DFT results

the solution equilibrium [In(H2O)6]^3+ + C2H4NO2^- <=> [In(C2H4NO2)(H2O)4]^2+ + 2 H2O with water as the solvent (ligand, in any protonation state: acetohydroxamate) was studied in ωB97M-V/SMD//B3LYP-D4 with 12 explicit outer waters plus a DLPNO-CCSD(T) correction found without them (remark: the same calculation in ωB97M-V/SMD missed its lab check; the method's mean absolute error on like measurements is 2.3 log units), where its log10 of the binding constant at 25 °C equals 13.0.
A substitutional Se dopant in Si (defect charge +1, spin moment 1 μ_B, 1×10²⁰ defects per cm³, phonon-electron scattering not included) was studied in HSE06 (partly with r2SCAN force constants) + T-matrix and Boltzmann transport (remark: the same calculation in r2SCAN missed its lab check on dopants that give free carriers; leaves out scattering by the defect's spin or reorientation; from a small supercell, whose images affect the defect strongly), where its mean phonon-defect scattering rate from the force-constant change alone (1 THz) equals 0.22 ns⁻¹, its mean phonon-defect scattering rate from the force-constant change alone (1.5 THz) equals 1.3 ns⁻¹, its mean phonon-defect scattering rate from the force-constant change alone (2 THz) equals 5.2 ns⁻¹, its mean phonon-defect scattering rate from the force-constant change alone (3 THz) equals 78 ns⁻¹, its mean phonon-defect scattering rate from the force-constant change alone (4 THz) equals 110 ns⁻¹ and its mean phonon-defect scattering rate from the force-constant change alone (6 THz) equals 62 ns⁻¹.
A Ge-on-Al substitution in AlN (q = +1) was studied in PBEsol, where its distance from Ge to N (the 3 nearest N) equals 1.89 Å, its stretching force constant between Ge and N (the 3 nearest N) equals 12.0 eV/Å², its distance from Ge to N (the 4th nearest N) equals 1.90 Å and its stretching force constant between Ge and N (the 4th nearest N) equals 11.3 eV/Å².
Within transition-state theory on rev-vdW-DF2//r2SCAN+rVV10, the reaction HfCl4 → HfCl3* + Cl* at a full inhibitor layer of ethanol (bound by EtOH → C2H5O* + H*; 5.1 per nm²) on bare C54-TiSi2(001) (1.57 nm² cell, gas at 10 Pa) (remark: not checked against measurements; from a constrained structure, not a true saddle; other bonds change too; the inhibitors move aside, over an unknown barrier; the product can fall back, so it assumes a further step that takes 1 s; the slab has a lower form; the top may be a constrained point on the way into the layer; with estimated vibrations) is found to have a log10 of the net rate per site in s⁻¹, ignoring competing reactions (150 °C) of -17.8, a log10 of the net rate per site in s⁻¹, ignoring competing reactions (250 °C) of -17.0 and a log10 of the net rate per site in s⁻¹, ignoring competing reactions (350 °C) of -16.5.
An In atom (bonded to 5 O; to 6 O without the defect; 2.42 Å from the defect) at an O vacancy (charge 0; the missing O was bonded to 1 In, 1 Ga and 1 Zn; nearest metals Ga at 1.4 Å, Zn at 1.6 Å, In at 2.4 Å, Ga at 3.1 Å and In at 3.4 Å) in amorphous In-Ga-Zn oxide (In:Ga:Zn = 1:3:2) was studied in HSE06 on r2SCAN geometries (remark: such values missed their lab check, which had only other elements; a learned potential made the glass), where its quadrupole coupling C_Q of ¹¹⁵In equals -267 MHz.
the reaction Mo((CH3)3CN)2(N(CH3)2)2* → Mo(CH3C(CH2)(CH3)N)((CH3)3CN)(N(CH3)2)2* + H* on Mo(110) precovered with 9.1 NH per nm² (periodic surface cell of 1.75 square nanometres) was studied in rev-vdW-DF2 (remark: this method missed its lab check on clean surfaces' barriers; the layer rearranges into a higher form than its reference, and a lower one may exist; getting through the layer probably has a higher barrier; it binds differently on the clean surface), where its energy of the transition state less that on the clean surface, both relative to the gas equals 3.34 eV.
Within PBEsol, Ta- and N-doped o-ZrO2 (Pca2₁), Ta on 12.5% of cation sites and N on 6.25% of anion sites (unstressed, one Zr28Ta4O60N4 SQS, uniform polarization inversion, polar → tetragonal → reversed polar) (remark: the same calculation in r2SCAN+rVV10 missed its lab check; real films switch at far lower fields) is found to have an intrinsic coercive field from the path's steepest slope (forward) of 9.5 MV/cm and an intrinsic coercive field from the path's steepest slope (backward) of 11.9 MV/cm.
Within r2SCAN+rVV10, the reaction [C5H9O2]* + MoO2Cl2 → Cl* + [C5H9O2]MoO2Cl* at a full inhibitor layer of pivalic acid (bound by tBuCOOH → C5H9O2* + ½ H2; 3.9 per nm²) on bare TiN(100) (1.78 nm² cell) (remark: not checked against measurements; from a constrained structure, not a true saddle; its electronic state is in doubt; the adsorbed precursor is ionized, so this holds only at about one per cell; the reference layer relaxed to a lower form) is found to have an activation barrier (from the adsorbed state) of 3.11 eV.